{"formula": "Ba₂GeAsP", "sg": "P2₁/m, #11", "xc": "r2SCAN+rVV10", "mean Bader basin volume (Ba) [Å³]": 28.9, "mean Bader basin volume (Ge) [Å³]": 22.7, "mean Bader basin volume (As) [Å³]": 40.3, "mean Bader basin volume (P) [Å³]": 32.1}
{"formula": "Cs5Cd2Tl11", "sg": "Amm2", "xc": "DFT-r2SCAN", "states at Fermi level with spin-orbit coupling [per eV per atom]": 0.21}
{"formula": "Zr₃TiO₈", "sg": "I-42m, #121", "xc": "DFT-r2SCAN", "hole mass (in the ab plane) [m_e]": 2.4, "hole mass (along c) [m_e]": 2.0}
{"formula": "Ba₃AgZn₂", "sg": "P4/mmm, #123", "xc": "DFT-r2SCAN", "states at the Fermi level per eV per atom of its element (Ba 5d)": 1.27, "states at the Fermi level per eV per atom of its element (Ag 4d)": 0.042, "states at the Fermi level per eV per atom of its element (Zn 3d)": 0.008}